DFT results

According to PBEsol, the (10-10) face of Mg3PdAl3Ge2 (P-62m) (5.8 Å film) has a work function φ of 4.2 eV.
According to HSE06, the (100) surface of Co3Pt (I4/mmm) (7.2 Å film) (remark: doubtful: the cells may be in different spin or electronic states, so their differences needn't come from the stated change) has a work function φ of 4.5 eV.
According to LDA, a (111)-oriented film of VRu3 (about 9 Å thick, with Ni for the outermost Ru) has a work function φ of 4.6 eV.
At the vdW-DF3-opt1 level, the (100) face of Pt2Au2Cu3 (P-1) (8.1 Å film) shows a work function φ of 5.3 eV.
At the AM05 level, a (10-10)-oriented film of Y3PtZn3Si2 (about 12 Å thick (on the ordered crystal's own axes), with Lu for the outermost Y) shows a work function φ of 2.8 eV.
At the HSE06 level, the (110) face of Pd8ZnIn2 (C2/m) (3.9 Å film) shows a work function φ of 4.6 eV.
At the r2SCAN+SOC level, the (11-20) face of Y2PtTe (R3m) (10.3 Å film) shows a work function φ of 3.4 eV.
According to PBEsol, the (100) surface of D022 VPd3 (I4/mmm) (5.7 Å film) (remark: not the ground state) has a work function φ of 4.7 eV.
According to r2SCAN, the (110) face of Hf2ZnIn (P4/mmm) (8.5 Å film) has a work function φ of 4.0 eV.
At the LDA level, the (11-20) face of Ba3Au (R-3m) (13.8 Å film) shows a work function φ of 1.5 eV.
At the HSE06 level, the (11-20) face of FeCo3 (R-3m) (4.9 Å film) (remark: doubtful) shows a work function φ of 4.2 eV.
According to vdW-DF-cx, the (11-20) face of Ag3Cu (R-3m) (4.2 Å film) has a work function φ of 4.1 eV.
At the PBEsol level, the (110) face of Rh4NiIn5 (P4/mmm) (6.6 Å film) shows a work function φ of 4.6 eV.
At the r2SCAN level, a sheet of TaGeTe4 (Cmc21) (1 layer) shows a work function φ of 4.5 eV.
According to r2SCAN, the (001) face of CrIrCo2 (Cmcm) (6.0 Å film) (remark: doubtful) has a work function φ of 5.0 eV.
According to HISS, the (100) face of Co2Zn2Ga (P4/mbm) (5.9 Å film) (remark: doubtful) has a work function φ of 4.1 eV.
At the HSE06 level, a (110)-oriented film of Pd2AgGa (about 8 Å thick, with Li for the outermost Ag) (remark: doubtful) shows a work function φ of 4.2 eV.
At the PBEsol level, the (10-10) surface of ZrNiAl (P-62m) (11.8 Å film) shows a work function φ of 3.8 eV.
According to r2SCAN+SOC, the (110) face of TiV2Mo (Fm-3m) (4.3 Å film) has a work function φ of 4.3 eV.
According to LDA, the (110) face of Ti2Pd2GaSb (I-42d) (6.4 Å film) has a work function φ of 4.1 eV.
At the MS1 level, the (100) face of Ti2ZnSn (I4/mmm) (8.0 Å film) shows a work function φ of 4.0 eV.
According to PBEsol, the (010) face of HfW2RuO8 (Cmm2) (6.9 Å film) has a work function φ of 5.1 eV.
According to optPBE-vdW, the (001) face of Ir4Al (I4/m) (9.6 Å film) has a work function φ of 5.4 eV.
At the N12 level, the (001) surface of Co5Pt2 (C2/m) (11.4 Å film) shows a work function φ of 4.3 eV.